crystal & case & method & remark & solution energy (taking up wurtzite BeO and giving off monoclinic HfO2) [eV per Be] & unsigned change in vacuum-level step relative to the undoped film [eV] \\
\hline
t-HfO2 (101) slab in vacuum (P42/nmc, 6 cation layers) & orientation referred to a 3.6 Å × 3.6 Å × 5.2 Å cell, uncovered faces, each 45 Å² cell containing 1 Be in place of central-layer Hf plus 1 O vacancy & PBEsol on r²SCAN+rVV10 geometries & not checked against measurements; the doped film is only metastable & 2.817 & 0.34 \\